{"formula": "SrWF6", "sg": "No. 225", "case": "input structure in space group I4/m", "xc": "BEEF-vdW", "energy relative to the P312 structure [meV/atom]": -4.79}
{"formula": "CaTcF6", "sg": "No. 148", "xc": "PBEsol", "energy relative to the P312 structure [meV/atom]": -21.66}